Calculated properties

Formula & Space group & Case & Functional & Remark & Result \\
\hline
4H-SiC & P63mc & P on Si's site next to Ti on Si's site, in its lowest form at each charge & hybrid DFT (HSE06) & not checked against measurements & E$_{f}$(strained) − E$_{f}$(unstrained) for q = +1 at E$_{F}$ = E$_{VBM}$, hydrostatic ΔV/V$_{0}$ = -1.5% 54 meV; E$_{f}$(strained) − E$_{f}$(unstrained) for q = +1 at E$_{F}$ = E$_{VBM}$, hydrostatic ΔV/V$_{0}$ = +1.5% -53 meV; E$_{form}$(ε$_{biax}$ = -2%) − E$_{form}$(ε$_{biax}$ = 0), (001) plane, q = +1, E$_{F}$ = E$_{V}$ 288 meV; E$_{form}$(ε$_{biax}$ = +2%) − E$_{form}$(ε$_{biax}$ = 0), (001) plane, q = +1, E$_{F}$ = E$_{V}$ -142 meV; E$_{form}$(ε = -1%) − E$_{form}$(ε = 0), uniaxial σ ∥ [100], q = +1, E$_{F}$ = E$_{V}$, lowest-energy orientation 95 meV; E$_{form}$(ε = +1%) − E$_{form}$(ε = 0), uniaxial σ ∥ [100], q = +1, E$_{F}$ = E$_{V}$, lowest-energy orientation -31 meV \\
HfZrO4 & Pc & Sr on Hf's site, net spin 1 μB at charge -1 and 0 μB at charge -2 & HISS & one charge is never the lowest (negative U); this method missed its lab check & double acceptor level (-1/-2) above E$_{v}$ 1.49 eV; double acceptor level (-1/-2) below E$_{c}$ 5.00 eV \\